DFT results

Compound, Symmetry, System, Method, Remark, Result
Li₂ZnSnSe₄, #82, "Bi on the Zn site (BiZn), 1/4 substitution", DFT (PBEsol), doubtful: it includes the strain energy of another functional's geometry, substitution energy E_sub 2.19 eV
AuCuSn₂, #164, "(112̄0) surface, slab thickness = 8.5 Å", DFT-LDA, doubtful: it includes the strain energy of another functional's geometry, γ_surf 0.99 J/m2
Mg, -, "(101̄1)-oriented film, film thickness ~11 Å", PBE+D3(BJ), -, DOS near EF (about ±0.2 eV) 0.436 states/eV per atom
SnPbSe2, P4/mmm, -, DFT-LDA, doubtful: the result may have an error that comes from the set-up or the analysis, Hill shear modulus 34.27 GPa; VRH Young's modulus 86.62 GPa; Voigt-Reuss-Hill Poisson ratio ν_VRH 0.264; polycrystalline longitudinal elastic wave velocity vl 3.737 km s⁻¹; polycrystalline shear wave velocity 2.117 km s⁻¹; Debye temperature (elastic) 235.8 K
MnZnS₂, #156, "(112̄0) surface, slab thickness = 7.7 Å", DFT (PBEsol), not the ground state, electron affinity (EA) 4.54 eV
ZrTiW₂N₂, #38, -, r2SCAN meta-GGA, doubtful: the cell's symmetry or starting geometry may have kept it from a lower structure, DOS near EF (about ±0.2 eV) 0.663 states/eV per atom
YHfFe4, F-43m, "neutral Fe vacancy, 24-atom cell, from the pure elements", MACE-MPA-0 (machine-learned potential), -, E_form 2.03 eV
Cs₂TiCl₃Br₃, #160, "(112̄0) surface, slab thickness = 7.4 Å", HSE06 hybrid DFT, -, computed smallest direct gap 3.141 eV
hexagonal Ag2O, P-3m1, "Hg substituting for Ag, 1 in 18", r²SCAN+D3(BJ), doubtful: it includes the strain energy of another functional's geometry, substitution energy E_sub -0.49 eV
Li₂ScAg₂, #12, -, DFT (PBE), doubtful: it includes the strain energy of another functional's geometry, ΔHf -0.16 eV atom⁻¹
1T-TiSe₂, -, "2D sheet, layer number N = 1", DFT (PBEsol), -, E_vac − EF 5.34 eV
NiCu₂Al₄, #160, "(112̄0) surface, slab thickness = 4.1 Å", r²SCAN+rVV10, doubtful: it includes the strain energy of another functional's geometry, γ_surf 1.58 J/m2
ordered Ge₀.₇Si₀.₃, #8, -, DFT (PBEsol), -, computed maximum bandgap in the neighbourhood of the Fermi energy 0.316 eV; computed electronic gap between occupied and empty levels 0.316 eV
orthorhombic PtSi, -, "neutral missing Pt atom (VPt), 32-atom supercell", DFT (PBEsol), -, DOS near EF (about ±0.4 eV) 0.247 states/eV per atom
ordered Ge₂.₅Si₀.₅N₄, #82, "neutral interstitial O (Oᵢ), 28-atom simulation cell, with respect to the elemental phases", MS2, doubtful: it includes the strain energy of another functional's geometry, E_form 0.86 eV
Hf₃S₄Se₂, #12, -, PBE+D3(BJ), -, ΔHf -1.57 eV atom⁻¹
ordered In₀.₅Al₀.₅P, #8, "(010) surface, slab thickness = 8.0 Å", PBE+D3(BJ), -, electron affinity (EA) 3.71 eV
Al₃PAs₂, #119, "(100) surface, slab thickness = 5.9 Å", RPBE, doubtful: it includes the strain energy of another functional's geometry, γ_surf 0.76 J/m2
CeLaTe₆, #38, -, PBE+D3, -, largest local spin magnetic moment μ_spin 0.609 Bohr magnetons
Ga₃P₂As, #119, "(100) surface, slab thickness = 7.8 Å", vdW-DF-C09, -, electron affinity (EA) 4.05 eV
HfSn3O8, P2/m, -, DFT (PBEsol), -, ΔHf -2.24 eV atom⁻¹
AuGaTe₂, #160, "(112̄0) surface, slab thickness = 6.8 Å", DFT (PBEsol), doubtful: it includes the strain energy of another functional's geometry, γ_surf 0.24 J/m2
CdHg3Zn2Te6, P1, "neutral Hg-on-Zn antisite (site 2 of 2), 24-atom cell, from the pure elements", PBEsol+D3, doubtful: it includes the strain energy of another functional's geometry, E_form 0.19 eV
BaNi2As2, C2/m, -, DFT (PBEsol), -, DOS near EF (about ±0.2 eV) 0.728 states/eV per atom
HfZrSnSe₅S, -, 2D sheet, PET-OMat-S (machine-learned potential), -, mixing energy relative to isostructural HfZrSnSe₆ and HfZrSnS₆ sheets -1.729 meV per atom
Ga₂BSbP₂, #1, -, PET-MAD-S 1.6 (machine-learned potential), -, polycrystalline longitudinal elastic wave velocity vl 5.881 km s⁻¹; polycrystalline shear wave velocity 3.572 km s⁻¹; Debye temperature (elastic) 440.0 K
Ti₂Si₃C₅, #156, -, DFT (PBE), -, ΔHf -0.18 eV atom⁻¹
CdHgZnTe₃, #44, -, PET-OMat-S (machine-learned potential), -, Hill shear modulus 15.62 GPa; VRH Young's modulus 40.96 GPa; Voigt-Reuss-Hill Poisson ratio ν_VRH 0.311; polycrystalline longitudinal elastic wave velocity vl 3.037 km s⁻¹; polycrystalline shear wave velocity 1.591 km s⁻¹; Debye temperature (elastic) 163.3 K
InMn₂AlGe₂, #99, -, DFT (PBE), -, a 4.007 Å; unit-cell edge length c 6.117 Å
CaMg₂S₃O₁₂, #176, -, HSE06 hybrid DFT, -, computed Eg 7.89 eV
LiCuO₂, #12, -, DFT (PBEsol), -, atomic volume 9.3 A^3/atom
TiVP₄O₁₄, #1, "neutral vanadium on the P site (site 2 of 4), 40-atom supercell", PBE0, -, computed electronic gap between occupied and empty levels 3.693 eV; total spin magnetic moment of the cell 2 Bohr magnetons; largest local spin magnetic moment μ_spin 0.803 Bohr magnetons